- amorphous In-Ga-Zn oxide (In:Ga:Zn = 4:1:1), In atom (bonded to 6 O; 2.58 Å from the defect) at interstitial H (charge -1; as a hydroxyl; nearest metals Zn at 2.3 Å, In at 2.6 Å, In at 2.6 Å, Zn at 2.9 Å and In at 3.0 Å): r2SCAN (remark: such values missed their lab check, which had only other elements; a learned potential made the glass; it may ionize in a larger cell; metals trap two of the electrons, and in HSE06 such forms are almost never as stable as charge +1) quadrupole coupling C_Q of ¹¹⁵In -155 MHz, field-gradient asymmetry η 0.47
- amorphous In-Ga oxide (In:Ga = 1:1), In atom (bonded to 6 O; 3.90 Å from the defect) at an O vacancy with one H 2.4 Å away (charge -1; as H on metal; the missing O was bonded to 1 In and 2 Ga; the metals nearest to the vacant site are Ga at 1.3 Å, In at 1.9 Å, Ga at 2.2 Å, Ga at 3.6 Å and In at 3.6 Å): r2SCAN (remark: such values missed their lab check, which had only other elements; a learned potential made the glass; metals trap two of the electrons, and in HSE06 such forms are almost never as stable as charge +1; the sign means little, as η is near 1) quadrupole coupling C_Q of ¹¹⁵In 171 MHz, field-gradient asymmetry η 0.92
- RuO2 (ruthenium dioxide) [P4_2/mnm], fluorine interstitial defect (F_{i}), alternative low site, F in a 2 Ru + 4 O environment, host O displaced, 1.19 Å from the nearest perfect-lattice O site: r2SCAN+rVV10 on rescaled r2SCAN geometries (remark: not checked against measurements; run without spin, though r2SCAN would give the crystal moments) relative energy (above r2SCAN's most stable site, which has F next to 3 Ru and 4 O, host O displaced off the lattice sites; without zero-point energy) 0.07 eV
- pristine C54 TiSi2(001), Br atom (in Br2Si; bonded to Si, and to Ti of the surface; one of 2 alike) of reacted SiBr4 (split into Br2Si (on Si and Ti) and 2 × Br (on Ti)), adsorbed at an areal density of 0.64/nm²: PBEsol ΔSCF on r2SCAN+rVV10 geometries (remark: not checked against measurements; the thin slab distorts; the surface is metastable, as it has a lower form; other products may be lower) core-level Br 3d5/2 binding-energy shift (relative to Br bonded to Si in gaseous SiBr4, after adding the adsorbate-free surface's work function) -3.15 eV
- antipolar orthorhombic (Pbca) ZrO2 with Gd on 12.5% of the cation sites and compensating vacancies on 3.12% of the O sites, clamped to the polar phase's (001) plane at -2% biaxial strain, in its own lowest orientation, one quasi-random Zr28Gd4O62 cell: LDA (remark: not checked against measurements) shortest edge of the pseudocubic cell 4.963 Å, middle edge of the pseudocubic cell 5.124 Å, longest edge of the pseudocubic cell 5.255 Å
- melt-quenched amorphous InGaZnO4 (quench rate 270 K/ps), O atom (neighbours Ga at 1.89 Å (which has 4 O), Ga at 1.97 Å (4 O), In at 2.16 Å (4 O); 2.27 Å from the defect) at an O vacancy (charge +2; the missing O was bonded to 2 In and 1 Ga; nearest metals Ga at 2.1 Å, In at 2.4 Å, In at 2.8 Å, Ga at 3.5 Å and In at 3.8 Å): r2SCAN with half a core hole (remark: such values missed their lab check; a learned potential made the glass; includes a lasting rearrangement of the glass) shift of the onset of the O K-edge absorption (relative to the same atom without the defect) -0.09 eV, shift of the centroid of the O K-edge absorption (relative to the same atom without the defect) 0.08 eV
- Si-O scission by HF2⁻(aq) in Si(OH)3-OTi(OH)3 (Ti silicate cluster), 3 extra explicit H2O, [etchant] = 1 M, associative pathway: PBE0-D3(BJ)/SMD//B3LYP-D4 (remark: this method missed its lab check; the metal has fewer neighbors than in many solids, so may react far more easily than its film; the metal may hold too few waters; forms with a further bridge, which can be much lower, were left out) Gibbs energy barrier at 25 °C (largest rise from the reactants or any minimum reached first) 43.2 kJ/mol, log10 of the Eyring rate per bond in s⁻¹ (25 °C, 1 mol/L of etchant) 5.2
- amorphous In-Zn mixed oxide with a molar In-to-Zn ratio of 1:1, O atom (neighbours Zn at 1.90 Å (which has 4 O), Zn at 1.91 Å (4 O), Zn at 1.94 Å (4 O), Zn at 2.36 Å (5 O)), defect-free, melt-quenched sample 5, broadened by 1 eV, energy scale aligned to the experimental peak of ZnO: r2SCAN with a full core hole (remark: such values missed their lab check; a learned potential made the glass) onset of the O K-edge absorption (where the cross-section reaches 0.25 Mb) 532.05 eV, centroid of the O K-edge absorption (over 528 to 548 eV) 538.76 eV, peak energy of the O K-edge absorption (1st of 4 peaks) 534.7 eV, peak energy of the O K-edge absorption (2nd of 4 peaks) 538.4 eV, peak energy of the O K-edge absorption (3rd of 4 peaks) 541.3 eV, peak energy of the O K-edge absorption (4th of 4 peaks) 544.8 eV
- reaction Al(iPr-amd)(CH3)2* → Al(CH3)2* + iPr-amd* on Co(0001), iPr-amd: N,N'-diisopropylacetamidinate: harmonic transition-state theory on RPBE//rev-vdW-DF2 (remark: the barrier may be far too high, as the path may not begin at the reactant's lowest pose; only an estimate, as no saddle converged; the reactant is unbound in this method, so this means little) log10 of the forward rate constant in s⁻¹ (200 °C) -20.1, log10 of the forward rate constant in s⁻¹ (300 °C) -14.9, log10 of the forward rate constant in s⁻¹ (400 °C) -11.2
- Mg1 Se2 Zn1 [P-4m2], substitutional tantalum on the zinc site (TaZn), alloy with an ordered atomic arrangement: r2SCAN+rVV10 distance from the Ta atom to its nearest neighbour, Se (charge +1) 2.55 Å, displacement of the Ta atom from the lattice site (charge +1) 0.01 Å, distance from the Ta atom to its nearest neighbour, Se (charge 0) 2.51 Å, displacement of the Ta atom from the lattice site (charge 0) 0.40 Å, distance from the Ta atom to its nearest neighbour, Se (charge -1) 2.58 Å, displacement of the Ta atom from the lattice site (charge -1) 0.44 Å
- rutile-type TiO2 with 1 In and 1 Sb substituted on the Ti sublattice per 16-formula-unit cell, lowest-energy configuration found, relaxed to zero stress, space group P1, parent rutile axes with a ≤ b: r2SCAN+rVV10 (remark: this method missed its lab check; the rutile cell can't hold a distortion that may lower it; functionals disagree on whether it's polar; the cell is polar, so this may be a frozen ferroelectric's response; undoped rutile TiO2 comes out much too soft) soft-mode frequency along a 46 cm-1, soft-mode frequency along b 46 cm-1, soft-mode frequency along c 46 cm-1, soft-mode share of the ionic permittivity along a 0.11, soft-mode share of the ionic permittivity along b 0.39, soft-mode share of the ionic permittivity along c 0.56
- Ni at the Σ13 (320)[001] STGB in fcc Cu, Cu substitutional site, 1.3 Å off the boundary plane, 1 solute/0.69 nm²: r2SCAN (remark: this method missed its lab check) segregation energy from a substitutional site in bulk Cu (negative if bound) 0.06 eV
- thermal ALD of Ir on Ir(100) from IrCp(CO)2, then H2O, doses: 10 Pa for 2 s then 100 Pa for 10 s, with 5 s purges: a mean-field microkinetic model on RPBE//rev-vdW-DF2 (worse than guessing on published processes) (remark: this model missed its lab check; the precursor already loosens a ligand as it lands; the model has no sink for the precursor's carbon, so any that stays limits growth; self-limited growth) net Ir growth per cycle (400 °C) 3.8 atoms/nm²
- Mo2C (dimolybdenum carbide) [Pbcn], interstitial iron diffusion, a < c < b: RPBE on r2SCAN geometries magnetic moment of Fe (in the lowest state) 1.06 μB
- (10-10) surface of GaN with one NH2 group bonded to each outermost gallium and one hydrogen atom to each outermost nitrogen, band of the rock of CH3 bonded to Si (mixed with the antisymmetric Si-C stretch of CH3 bonded to Si; the 2nd highest in wavenumber of 3 such; 2 modes per cell) at the reacting site after the step N-H* + SiMe3(NMe2) → N-SiMe3* + HNMe2, lateral cell size 1.0 nm²: rev-vdW-DF2 (remark: the product may have lower forms) harmonic wavenumber (intensity-weighted mean) 739 cm-1
- protolytic cleavage of a ligand from In(CH3)3 by CH3CH(CH3)OH yielding In(CH3CH(CH3)O)(CH3)2 and CH4 in the gas phase: PBE0-D3(BJ)//ωB97X-D3(BJ) (remark: the same calculation in ωB97M-V missed its lab check on activation energies) activation enthalpy at 298 K (from separated reactants, singlet path) 23.3 kJ/mol
- fully OH-passivated Si(111) (one group on each first-layer atom), band of the Si-O stretch of OH bonded to Si (5 modes per cell) at the reacting site before the step O-H* + SiMe3(NMe2) → O-SiMe3* + HNMe2, lateral cell size 1.2 nm²: rev-vdW-DF2 (remark: not checked against measurements; an idealized termination) infrared intensity (per cell, field normal to the surface) 190 km/mol
- reaction Ru(C6H6)(chd)* → Ru(cyclo[CH2CHCHCHCHCH])(C6H6)* + H* on Al-terminated RuAl(100) precovered with 6.2 CH3 per nm², 1.61 nm² cell, chd: 1,3-cyclohexadiene: rev-vdW-DF2 C-H distance in the transition state (breaking bond) 1.93 Å, magnitude of the transition state's imaginary frequency (rigid slab) 233 cm-1, net Bader charge on the adsorbate in the transition state 0.04 e, zero-point correction to the forward barrier -0.09 eV
- intermediate in the gas-phase exchange of ligands between TaHCl4 and BH3 to give TaH2Cl3 and BH2Cl, in the singlet state, with the new bonds and those yet to be cleaved: PW6B95-D3(BJ)//ωB97X-D3(BJ) (remark: not checked against measurements) enthalpy at 298 K relative to the separated reactants -92.2 kJ/mol
- amorphous In-Ga-Zn oxide (In:Ga:Zn = 3:2:1), O atom (bonded to 1 In, 2 Ga and 1 Zn; 3.60 Å from the defect) at interstitial H (charge -1; as H on metal; nearest metals In at 1.8 Å, In at 1.9 Å, Ga at 2.9 Å, Ga at 3.0 Å and Ga at 3.1 Å): r2SCAN (remark: not checked against measurements; a learned potential made the glass; usually not the lowest form at this charge; includes a lasting rearrangement of the glass; without the cell's charged background, about 0.2 eV higher per unit of positive charge; with the core hole its sign may differ) initial-state O 1s binding-energy shift (relative to its element's mean in the defect-free film) 0.32 eV, initial-state O 1s binding-energy shift (relative to the same atom without the defect) -0.08 eV
- (101) surface of α-cristobalite SiO2 with a single-silanol density of 4.9 nm⁻², C atom (in C12H21O5Ti; bonded to O and 3 C; one of 2 alike) of the adsorbed product of the step O-Ti(C5Me5)(OMe)2* + O3 → O-Ti(OMe)2(C5Me5O3)* (earlier: Ti(C5Me5)(OMe)3 binds at O-H and loses OMe as MeOH), adsorbed at an areal density of 0.61/nm²: HSE06 ΔSCF on r2SCAN+rVV10 geometries (remark: its lab check passed, but had no case like this; the product may have lower forms) core-level C 1s binding energy (from the vacuum level of the adsorbate-free surface, calibrated to one measured line) 292.11 eV
- amorphous Ga-Zn oxide (Ga:Zn = 1:2), O atom (bonded to 1 Ga and 3 Zn at 1.90 to 2.30 Å) (the lower in coupling of 2 such), defect-free, quenched sample 5: r2SCAN (remark: such values missed their lab check; a learned potential made the glass) quadrupole coupling C_Q of ¹⁷O 2.40 MHz, field-gradient asymmetry η 0.72
- interstitial oxygen near the interfaces of SiO2 with the two polar faces of Al0.25Ga0.75N, 0.4 Å into the amorphous SiO2 from interface 2, the N face, (000-1), of Al0.25Ga0.75N against SiO2, bonded to 1 N + 1 Si at charge +1, bonded to 1 Al + 1 Ga + 1 Si at charge -2: r2SCAN (remark: one site in one model; shallow levels aren't counted; includes a wider rearrangement of the stack) stable charge with the Fermi level at the VBM of Al0.25Ga0.75N 1 e, stable charge with the Fermi level at the CBM of Al0.25Ga0.75N -2 e
- the reactant complex of the gas-phase reaction MoCl5 + SiH3OH → Mo(OSiH3)Cl4 + HCl, doublet; second reactant: a molecular model of a lone silanol, in its smallest model; surface modeled: silica: PW6B95-D3(BJ)//ωB97X-D3(BJ) (remark: not checked against measurements) enthalpy at 298 K relative to the separated reactants -56.9 kJ/mol